Calculated properties

WO3 (P21/c), manganese at the tungsten position
functional: hybrid DFT (HSE06)
remark: less sure for a partly filled d or f shell; the carriers may be the host's own; the host's gap is unsure; a less sure level; this method missed its lab check
E(2−/4−) - E_VBM: 2.28 eV
E_CBM - E(2−/4−): 0.88 eV

single Ir interstitial in silicon-rich amorphous SiN:H with 13% H content, mean over cells' lowest sites
functional: HSE06 on r²SCAN geometries
remark: not checked against measurements; the glass is a bond-switching model; an electronic state is unsure
E(+/0) - E_VBM: 1.24 eV
E(0/−) - E_VBM: 1.41 eV

monoclinic ZrO2 (P21/c), interstitial nitrogen atom, net spin 1 μB at charge +2 and 0 μB at charge +1
functional: hybrid DFT (HSE06)
E(2+/+) - E_VBM: 2.14 eV
E_CBM - E(2+/+): 3.15 eV

rutile SnO2 (P42/mnm), technetium at the tin position, net spin 1 μB at charge +2 and 2 μB at charge +1
functional: HISS
remark: this method missed its lab check
E(2+/+) - E_VBM: 1.00 eV
E_CBM - E(2+/+): 3.05 eV

MgO, oxygen vacancy, net spin 1 μB at charge +1 and 0 μB at charge 0
functional: DD-r²SCAN
E(+/0) - E_VBM: 5.02 eV
E_CBM - E(+/0): 3.61 eV

zircon (ZrSiO4), sulfur at the oxygen position
functional: DD-RSH-CAM
E(4+/2+) - E_VBM: 2.50 eV
E_CBM - E(4+/2+): 5.50 eV
E(2+/0) - E_VBM: 2.75 eV
E_CBM - E(2+/0): 5.25 eV

bixbyite Sc2O3, interstitial ruthenium atom
functional: r²SCAN with HSE06 band edges
remark: a lower state may be missing; less sure for a partly filled d or f shell; an unsure finite-size correction; the host's gap may be too narrow
E(3+/2+) - E_VBM: 1.46 eV
E_CBM - E(3+/2+): 4.23 eV

Y3Al5O12 garnet, barium at the yttrium position
functional: DD-RSH-CAM
remark: a lower state may be missing; the host's gap may be too wide; this method missed its lab check
E(+/0) - E_VBM: 2.00 eV
E_CBM - E(+/0): 6.08 eV
E(0/−) - E_VBM: 2.34 eV
E_CBM - E(0/−): 5.74 eV

rutile MgF2 (P42/mnm), Rh on Mg's site
functional: r²SCAN with HSE06 band edges
remark: less sure for a partly filled d or f shell; an unsure finite-size correction; the carriers may be the host's own; a charge may not be stable; the host's gap may be too narrow
E(2+/+) - E_VBM: 0.96 eV
E_CBM - E(2+/+): 8.51 eV

GaN, manganese–vacancy complex (Mn_Ga–V_N), net spin 4 μB at charge +3 and 3 μB at charge +2
functional: hybrid DFT (HSE06)
E(3+/2+) - E_VBM: 0.40 eV
E_CBM - E(3+/2+): 2.81 eV

ZnSe, titanium at the zinc position, in its lowest form at each charge
functional: hybrid DFT (HSE06)
remark: not checked against measurements
E(2+/+) - E_VBM: 0.32 eV
d(ET − EV)/dp, +2/+1 level: -32 meV/GPa
pressure dependence of the (+2/+1) level depth below EC, d(EC − ET)/dP: 104 meV/GPa

AlSb (F-43m), interstitial Pt
functional: G₀W₀@r²SCAN + r²SCAN+rVV10 relaxation energies
remark: a lower state may be missing; spin-orbit coupling matters here, and is left out; less sure for a partly filled d or f shell; a charge may not be stable; not converged with the cell's size; not checked against measurements
E(0/2−) - E_VBM: 1.58 eV

zinc-blende ZnS (F-43m), Ge on Zn's site
functional: DD-RSH-CAM
remark: a charge may not be stable
E(2+/+) - E_VBM: 2.18 eV
E_CBM - E(2+/+): 1.91 eV
E(+/0) - E_VBM: 2.24 eV
E_CBM - E(+/0): 1.85 eV
E(0/−) - E_VBM: 4.03 eV
E_CBM - E(0/−): 0.06 eV

3C-SiC (F-43m), O on C's site, net spin 0 μB at charge +2 and 1 μB at charge +1
functional: DD-r²SCAN
E(2+/+) - E_VBM: 2.13 eV
E_CBM - E(2+/+): 0.47 eV

rhombohedral BaTiO3 (R3m), W on Ba's site
functional: G₀W₀@r²SCAN + r²SCAN relaxation energies
remark: spin-orbit coupling matters here, and is left out; less sure for a partly filled d or f shell; the host's gap is unsure; not converged with the cell's size; not checked against measurements
E(3+/2+) - E_VBM: 2.99 eV

Si, aluminum–carbon complex (Al_Si–C_i), net spin 1 μB at charge 0 and 0 μB at charge -1, in a metastable form at charge -1
functional: hybrid DFT (HSE06)
E(0/−) - E_VBM: 0.92 eV
E_CBM - E(0/−): 0.22 eV